With r2SCAN+rVV10, we obtain for NaAl3(N3)N3 (Pmn21, orthorhombic) a total magnetic moment per atom of 0.00 μ_B/atom.
Calculations on CdAlSbTe (Cc, monoclinic) with r2SCAN+rVV10 yield a formation enthalpy of -0.34 eV atom⁻¹.
Calculations on La2Ti2SiO9 (C2/m, monoclinic) with r2SCAN with independent particles and HSE06's gap, at long wavelengths yield an independent-particle birefringence Δn in the long-wavelength limit of 0.098 and a long-wavelength refractive index (IPA) of 2.06.
Calculations on HfTiN2 (I41/amd, tetragonal) with DFT (r2SCAN) yield a theoretical density of 9.91 g/cm^3, a decomposition energy ΔEd (compound minus competing phases) of 39 meV atom⁻¹, a cohesive energy of 7.05 eV atom⁻¹ and a D(EF) of 0.38 per eV per atom.